Computed values

PtCdLa2O6 (space group No. 148)
functional: vdW-DF2
calculated band gap: 1.9 eV

K2SrCd2Te4 (space group C2/m)
functional: r2SCANh
calculated band gap: 2.3 eV

ordered Ga0.125Al0.875P0.25As0.75 (space group No. 6)
functional: DFT (PBEsol)
calculated band gap: 1.3 eV

CTe2 (space group No. 167), at 1 GPa
functional: BEEF-vdW
calculated band gap: 1.0 eV

AgLiRb2Br2Cl2 (space group No. 25)
functional: CAM-B3LYP
calculated band gap: 6.6 eV

InScLa2O6 (space group No. 14), at 3 GPa
functional: HSE06 hybrid DFT
calculated band gap: 5.4 eV

MgCd5ZnTe7 (space group R3m)
functional: DFT-LDA
calculated band gap: 0.7 eV

Pt3PdSi4 (space group No. 2), -4.5% uniaxial strain along [100], other dimensions held
functional: HISS+SOC
calculated band gap: 0.0 eV

Ga2CdPtBa (space group No. 119), -0.75% uniaxial strain along [110]
functional: r2SCAN-L
calculated band gap: 0.0 eV

MoTaN2 (space group No. 187)
functional: HSE06 hybrid DFT
calculated band gap: 0.0 eV

ordered GaTe0.125Se0.5S0.375 (space group No. 156), -0.8% biaxial strain in the (0001) plane
functional: HSE06+D3
calculated band gap: 1.1 eV

C12H12S4 (space group No. 14), at 2 GPa
functional: TASK
calculated band gap: 1.7 eV